According to DD-PBE0 on HSE06 geometries, the arsenic-beryllium pair (AsN–BeGa) in wurtzite GaN (#186) (charge 0, spin 1/2, about Cs symmetry, nucleus: Ga with 3 N at 1.92 to 1.93 Å and 1 As at 2.30 Å, 2.3 Å from the atom with the most spin) has a quadrupole coupling eQVzz/h of ⁶⁹Ga of 14.3 MHz and a net spin on the atom (in its Voronoi cell) of 0.016 electrons.